First-principles data

DFT-PBE run on lithium niobite (LiNbO₂), +3% biaxial strain in the (0001) plane, other dimensions held finished: calculated VBM–CBM gap = 1.5 eV